Computed values

With r2SCAN+rVV10, we obtain for a neutral Ni vacancy (site 1 of 2) in Ni3Ag3Sn2 [Pmm2] (32-atom cell) a DOS near EF (about ±0.4 eV) of 0.558 states/eV per atom. Calculations on B substituting for C in Hf2ZrC2 [R-3m] (1 in 14) with HSEsol yield a DOS near EF (about ±0.4 eV) of 0.366 states/eV per atom. With r2SCAN+SOC, we obtain for NbAu3 [P4/mmm] a DOS near EF (about ±0.4 eV) of 0.530 states/eV per atom. With HSE06, we obtain for a neutral vanadium monovacancy (site 2 of 2) in V2WTa2C5 [R3m, #160] (40-atom supercell) (remark: doubtful: the cells may differ in a second way, such as a distortion that only some of them made, so their differences needn't come from the stated change) a DOS near EF (about ±0.4 eV) of 0.281 states/eV per atom. Calculations on a neutral O vacancy (3-fold site) in Li2NiCuO4 [P2/m] (32-atom cell) with r2SCAN+rVV10 yield a DOS near EF (about ±0.4 eV) of 0.122 states/eV per atom, a spin polarisation of the electronic states near the Fermi level of -13.62 % and a largest atomic spin magnetic moment of 0.775 μB. With optB88-vdW, we obtain for Ba3MnN3 [P63/m, #176] a DOS near EF (about ±0.4 eV) of 0.477 states/eV per atom, a spin polarisation of the electronic states near the Fermi level of 50.47 % and a largest atomic spin magnetic moment of 0.837 μB. Calculations on a neutral B vacancy in VB [Pnma] (32-atom cell) with HSE06 yield a DOS near EF (about ±0.4 eV) of 0.283 states/eV per atom. Calculations on ScPb2 [P21/m, #11] with optPBE-vdW yield a DOS near EF (about ±0.4 eV) of 0.676 states/eV per atom.